According to rev-vdW-DF2, the band of the C-C stretch of CH3 bonded to C (mixed with the rock of CH3 bonded to C; the 2nd highest in wavenumber of 4 such; one mode per cell) at the reacting site before the step O-SiH2(NHtBu)* + H2O → O-SiH2(OH)* + tBuNH2 (earlier: SiH2(NHtBu)2 binds at O-H and loses NHtBu as tBuNH2) on amorphous InGaZnO4 with 6.9 OH per nm² (1.2 nm² cell) (remark: such values missed their lab check in r2SCAN+rVV10; one small patch, and a learned potential made the glass) has a harmonic vibrational frequency of 895 1/cm. At the r2SCAN-D4/SMD//B3LYP-D4 with no outer waters level, the aqueous conversion of [Ir(C3H2O4)(H2O)4]⁺ (octahedral, singlet, ligand bound by 2 carboxyl O) to [Ir(C3H3O4)(OH)(H2O)4]⁺ (octahedral, singlet, ligand bound by 1 carboxyl O, protonated at carboxyl O) (balanced by liquid water; ligand, in any protonation state: malonate) (remark: not checked against measurements) shows a ΔG° at 25 °C of 23.9 kJ mol⁻¹.